{"formula": "gaseous MgCp(NHtBu)⁻", "case": "doublet, anion of: (tert-butylamido)(cyclopentadienyl)magnesium", "xc": "ωB97X-D3(BJ)", "remark": "the ion is at best metastable", "Hirshfeld charge on the Mg atom [e]": 0.10, "Hirshfeld charge on the cyclopentadienyl ligand [e]": -0.57, "Hirshfeld charge on the tert-butylamido ligand [e]": -0.54, "Hirshfeld spin population on the Mg atom": 0.72, "Hirshfeld spin population on the cyclopentadienyl ligand": 0.18, "Hirshfeld spin population on the tert-butylamido ligand": 0.11}